First-principles data

| Crystal | Symmetry | System | Functional | Remark | Result | observed |
|---|---|---|---|---|---|---|
| CrPS3Te | C2/m, monoclinic | - | r²SCAN | - | direction-averaged hole mass mh (harmonic mean) 0.893 mₑ; maximum atom-resolved spin moment 2.893 μB | - |
| As2CuYb | P4/nmm, tetragonal | (100) slab, 9.7 Å thick layer | OFR2 | - | DOS near EF (about ±0.2 eV) 0.317 states/eV per atom | - |
| Co2Fe3Mn2Ni3 | Pm, monoclinic | neutral point defect Vac(Mn) (next to 2 Co, 1 Fe, 3 Mn and 6 Ni), supercell size: 30 atoms | PBEsol | doubtful | DOS near EF (about ±0.4 eV) 1.296 states/eV per atom; degree of spin polarisation around EF 4.62 %; net spin magnetic moment per cell 31.41 μB; maximum atom-resolved spin moment 2.571 μB | - |
| As4Ga5InSb2 | P3m1, trigonal | neutral point defect As(Ga) (site 2 of 5), supercell size: 36 atoms | SCAN | doubtful | net spin magnetic moment per cell 0.352 μB; maximum atom-resolved spin moment 0.095 μB | - |
| HOSeY | P21/m, monoclinic | - | r2SCAN+D3(BJ) | - | average volume per atom 16.5 Å³/atom | - |
| BiCl6InK2 | R3, rhombohedral | point defect Sr(K) (site 2 of 2), 1/8 substitution | DD-r2SCANH | - | calculated largest Eg near the Fermi energy 1.922 eV; net spin magnetic moment per cell 1 μB; maximum atom-resolved spin moment 0.424 μB | - |
| RhNbO4 | P2/c | (001) surface, 7.7 Å film | HISS | - | CBM depth below vacuum 4.93 eV | - |
| PrNiO2 | P4/mmm | - | PBEsol | - | net magnetic moment μ 0.47 μ_B/atom | - |
| BaFeNbO6Pb | F-43m, cubic | - | SCAN0 | - | maximum atom-resolved spin moment 4.312 μB | - |
| Ag3CuMo2Pd10 | Amm2, orthorhombic | - | HSE06 | - | DOS near EF (about ±0.4 eV) 0.519 states/eV per atom | - |
| Ba2Cu4SnGe3 | C222 | Bi substituting for Ge (4-fold site), 1 in 9 | PET-OMAD-S (machine-learned potential) | - | ΔE_sub 0.01 eV | - |
| SrMnSb2 | P4/nmm | (101) surface, 12.2 Å film | HSEsol | not the ground state; doubtful | work function 4.37 eV | - |
| Al2NiPt | I-4m2, tetragonal | point defect Ag(Pt), 1/9 substitution | HSE06 | doubtful | ΔE_sub 2.37 eV | - |
| BrCuI3In | P1, triclinic | point defect Te(I) (site 3 of 3), 1/15 substitution | HSE06 | - | unit-cell edge length a 6.437 Å; cell length b 6.619 Å; c lattice constant 7.347 Å; average distance from the dopant site to its 2 nearest neighbors 2.617 Å; volume change per atom -0.758 % | - |
| Al4Cu3Pt | Im-3m, cubic | - | MS-PBEl | - | DOS near EF (about ±0.4 eV) 0.221 states/eV per atom | - |
| AlAs5Ga6Sb2 | P1, triclinic | point defect Si(Sb) (next to 3 Al and 1 Ga), 1/6 substitution | PET-OMAD-S (machine-learned potential) | - | ΔE_sub 0.62 eV | - |
| Au3CuSn4 | P-3m1, trigonal | neutral point defect Vac(Au) (site 2 of 4), supercell size: 48 atoms | PBEsol | - | DOS near EF (about ±0.4 eV) 0.361 states/eV per atom | - |
| zinc-blende BeSe | F-43m | - | HSE03 | - | calculated band gap Eg 3.32 eV | band gap = 4.2 eV |
| ordered Sr0.125Ca0.875 | Fm-3m, cubic | point defect K(Sr), 1/4 substitution | rev-vdW-DF2 | doubtful: it includes the strain energy of another functional's geometry | ΔE_sub 0.58 eV | - |
| Pt2Al3 | P-3m1 | Sc substituting for Pt, 1 in 18 | HSE06 | - | DOS near EF (about ±0.4 eV) 0.184 states/eV per atom | - |
| AsCaGeRu2 | I4mm, tetragonal | (100) slab, 8.4 Å thick layer | LDA | - | DOS near EF (about ±0.2 eV) 0.841 states/eV per atom | - |
| Ta5MoSi8 | Amm2 | - | r²SCAN | - | heat of formation -0.33 eV/atom | - |
| Ni4P2Zr | P42/mnm, tetragonal | neutral point defect Vac(Zr), supercell size: 28 atoms | PBEsol+DMFT | - | max. long-lived d moment (PM state) 0.082 μB; maximum instantaneous local moment of a d shell 1.007 μB | - |
| FeGa6Zn2 | P-62m, hexagonal | - | r²SCAN | - | heat of formation 0.13 eV/atom | - |